## Co-decorated Σ9 (221)[1-10] symmetric tilt grain boundary in fcc Ir, taking the place of iridium atoms, 1.13 solute atoms per square nanometre
PBEsol results
magnetic moment of the Co solute: 1.51 μB